tetragonal TiCr2Mn3 (P4/mmm) by r²SCAN => second-order elastic constant C11 143 GPa, second-order elastic constant C12 55.9 GPa, second-order elastic constant C13 48.9 GPa, second-order elastic constant C33 130 GPa, second-order elastic constant C44 87.9 GPa, second-order elastic constant C66 79.3 GPa
orthorhombic Y(SeO3)Br (Pnma) by r²SCAN => 4d-projected electron count per Y site in the occupied bands 1.2, occupied Y 4d band center relative to the valence band maximum -2.78 eV, 4p-projected electron count per Se site in the occupied bands 2.1, occupied Se 4p band center relative to the valence band maximum -4.88 eV, 4p-projected electron count per Br site in the occupied bands 5.5, occupied Br 4p band center relative to the valence band maximum -0.79 eV
half-Heusler CoMnTe by r²SCAN => 5p-projected electron count per Te site in the occupied bands 4.4, occupied Te 5p band center relative to the Fermi level -5.15 eV
monoclinic RaGa2Br8 (C2/m) by r2SCAN+rVV10 => principal component of the electric field gradient at the radium site -20.8 ×10²¹ V/m², Ra-site field-gradient asymmetry parameter 0.12, principal component of the electric field gradient at the gallium site -1.63 ×10²¹ V/m², Ga-site field-gradient asymmetry parameter 0.68, magnitude of the Ga quadrupole coupling constant 6.72 MHz, frequency of the uppermost Ga NQR line 3.61 MHz